Simulation summary

ordered GeSe₀.₂₅Te₀.₇₅ (Pm), uniaxially strained by +1.6% along [100] by DFT (r2SCAN) => theoretical smallest direct gap 0.528 eV